First-principles data

When a surface Hf atom (bonded to 4 O and 2 F, and to N of the adsorbate; 1.0 Å below the adsorbate-free surface's top heavy atom) beside intact adsorbed pyridine on HfO2(001) (monoclinic, fluorinated, bridging F: 7.6 nm⁻²) (surface coverage 0.95 nm⁻²) is calculated with PBEsol ΔSCF on r²SCAN+rVV10 geometries (remark: its lab check passed, but had no case like this; one of several forms of this termination; the surface is metastable, as it has a lower form; less sure for a transition metal in a compound), the ΔE_B(Hf 4f7/2) relative to the substrate line is 0.03 eV.